Ta-Nb-Ru compound TaNbRu3 in Cmcm / MACE-MPA-0 (machine-learned potential) / atomic volume: 16 Å3/atom
ordered HgSe0.5S0.5 in P21/m / PET-OMat-S+D3(BJ) (machine-learned potential) / atomic volume: 25 Å3/atom